DFT results

Q: What does DFT-r2SCAN give for a (011)-oriented surface of CrNi14Si (Pmmm, #47) (remark: on the CrNi7 side of (011), N next to Cr, H to Cr and Ni)?
A: The r2SCAN activation energy for dissociation of adsorbed NH3 is 1.01 eV and the r²SCAN transition state energy for dissociative chemisorption of NH3 is -0.18 eV.

Task: estimate the DFT-r2SCAN result for a (010)-oriented surface of LuTiO3 (Cc, #9) (remark: on (010), N next to Ti, H to O and Ti).
Answer: r2SCAN activation energy for dissociation of adsorbed NH3 0.80 eV and r²SCAN transition state energy for dissociative chemisorption of NH3 -0.3 eV

Q: What does DFT-r2SCAN give for a (331)-oriented surface of Li2ScMg15Ge9 (F222, #22) (remark: on the ScMg8 side of (331), N next to Sc, H to Ge and Sc)?
A: The r2SCAN activation energy for dissociation of adsorbed NH3 is 0.95 eV and the r²SCAN transition state energy for dissociative chemisorption of NH3 is -0.37 eV.

Task: estimate the DFT-r2SCAN result for a (101)-oriented surface of ScNi14Si (P4/mmm, #123) (remark: on the ScNi7 side of (101), N next to Sc, H to Ni and Sc).
Answer: r2SCAN activation energy for dissociation of adsorbed NH3 0.88 eV and r²SCAN transition state energy for dissociative chemisorption of NH3 -0.29 eV

Q: What does DFT-r2SCAN give for a (0001)-oriented surface of Li3Mg22TiGe13 (R3, #146) (remark: on the Mg12Ti side of (0001), N next to Ti, H to Ge and Ti)?
A: The r2SCAN activation energy for dissociation of adsorbed NH3 is 0.92 eV and the r²SCAN transition state energy for dissociative chemisorption of NH3 is -0.64 eV.

Task: estimate the DFT-r2SCAN result for the (112) surface of Li2GaAlGe2 (P-4m2) (remark: on (112), N next to Al and Li, H to Ge and Li).
Answer: r2SCAN activation energy for dissociation of adsorbed NH3 0.82 eV and r²SCAN transition state energy for dissociative chemisorption of NH3 -0.15 eV

Q: What does DFT-r2SCAN give for the (01-18) surface of YTa3C4 (R-3m) (remark: on (01−18), N next to Y, H to C and Y)?
A: The r2SCAN activation energy for dissociation of adsorbed NH3 is 0.74 eV and the r²SCAN transition state energy for dissociative chemisorption of NH3 is -0.27 eV.

Task: estimate the DFT-r2SCAN result for a (010)-oriented surface of Eu4MgC3P2 (Pnma, #62) (remark: on (010), N next to Eu, H to Eu and P).
Answer: r2SCAN activation energy for dissociation of adsorbed NH3 0.52 eV, r²SCAN transition state energy for dissociative chemisorption of NH3 -0.48 eV and r2SCAN final-state (FS) energy of NH3 split into neighbouring adsorbates -0.91 eV